Crystal & Symmetry & Functional & Result \\
\hline
Mg3Fe3(PO4)4 & P1 & r2SCAN+U and HSE06 & clamped-ion dielectric permittivity ε(∞) 2.59; ε$_{0}$ − ε$_{∞}$ 3.34; refractive index (RI) 1.61; refractive index anisotropy (Δn) 0.043; sub-gap reflectivity R 0.054; electronic polarisability 26.8 Å³ per formula unit \\
Cs2CoF6 & Fm-3m & r2SCAN+U & first moment of the normalized cesium partial phonon density of states 62 cm^-1; first moment of the normalized cobalt partial phonon density of states 380 cm^-1; first moment of the normalized fluorine partial phonon density of states 301 cm^-1 \\